DFT results

Task: estimate the PBE result for Nb2PtCu (P4/mmm) (remark: doubtful).
Answer: ⟨vF⟩ 3.087 10⁵ m/s